First-principles data

When a sheet of H4NI in P4/nmm (2 layers) is calculated with HISS, the IP is 7.71 eV.

When P substituting for Te in a sheet of MoSeTe (1 in 12) is calculated with HSEsol (remark: doubtful), the IP is 5.46 eV.

When a freestanding sheet of Hf2S3Te in C2/m (4 ML) is calculated with r2SCAN-L, the IP is 5.09 eV.

We ran DFT-r2SCAN on the (110) surface of Cu2Ge3O8 in C2/m (9.7 Å film) (remark: not the ground state) and found that its IP is 6.66 eV.

When the (11-20) surface of InGaAl3Sb5 in R3m (6.6 Å thick film) is calculated with HISS, the IP is 5.38 eV.

When the (100) surface of RbLi2F3 in Immm (9.6 Å film) is calculated with mBEEF, the IP is 7.36 eV.

We ran DFT-HSE06 on the (0 1 0) surface of BaAuSbTe3 in P2_1/m (6.7 Å thick film) and found that its IP is 4.59 eV.

When a freestanding sheet of germanium telluride in P3m1 (2 ML) is calculated with HSE03+SOC (remark: doubtful: this k-mesh is coarse for a metal), the IP is 5.04 eV.